DFT results

BaS3Sr2 [P-3m1, #164] by PBEsol+D3(BJ) (remark: doubtful: it includes the strain energy of another functional's geometry) -> enthalpy of formation -2.32 eV per atom
Mg5Pd [P4/mmm] by HSE06 -> enthalpy of formation -0.30 eV per atom
PbS2Se3Zn4 [R3m, #160] by PBEsol -> enthalpy of formation -0.60 eV per atom
Li2LaBiTe4 [P2/m] by HSE06 -> enthalpy of formation -1.07 eV per atom
InN2Sc [I4_1/amd, #141] by PET-MAD-S 1.6+D3(BJ) (machine-learned potential) -> enthalpy of formation -1.13 eV per atom
Ge6TaTi2 [C222, #21] by AM05 -> enthalpy of formation -0.48 eV per atom
Co2Fe8InSn [I4/mmm, #139] by HSE06 (remark: doubtful: it relaxed to a cell whose proportions differ from the given one's by over 8%) -> enthalpy of formation -0.02 eV per atom
AlGa2Pt2Zn2 [R-3m, #166] by PBEsol -> enthalpy of formation -0.42 eV per atom
Ga7As6Sb [R3m] by r2SCAN+D3(BJ)-ATM (remark: doubtful: it includes the strain energy of another functional's geometry) -> enthalpy of formation -0.39 eV per atom
Mn3Ge [P63/mmc] by PBEsol -> enthalpy of formation -0.09 eV per atom
F6LuW [Fm-3m, #225] by HSE06 -> enthalpy of formation -2.82 eV per atom
HfMo3Nb2 [Cmmm, #65] by PET-OMat-S (machine-learned potential) -> enthalpy of formation 0.01 eV per atom